DFT results

crystal, space group, system, method, remark, result
ScSi (scandium monosilicide), Cmcm, Si vacancy, RPBE + dilute-defect thermodynamics, the same calculation in r2SCAN missed its lab check on diffusion in compounds, "E_f^eff (300 °C, stoichiometric) 1.94 eV; effective defect formation energy E_f,eff from the local Arrhenius slope of concentration at 300 °C, off-stoichiometric with 0.2 at.% excess Sc 0.00 eV; effective defect formation energy E_f,eff from the local Arrhenius slope of concentration at 300 °C, off-stoichiometric with 0.2 at.% excess Si 3.26 eV"
Cu2Al3, P-3m1, Al on Cu's site, r²SCAN + dilute-defect thermodynamics, not checked against measurements, "E_f^eff (300 °C, stoichiometric) 1.49 eV; effective defect formation energy E_f,eff from the local Arrhenius slope of concentration at 300 °C, off-stoichiometric with 0.2 at.% excess Al 1.25 eV; effective defect formation energy E_f,eff from the local Arrhenius slope of concentration at 300 °C, off-stoichiometric with 0.2 at.% excess Cu 1.65 eV"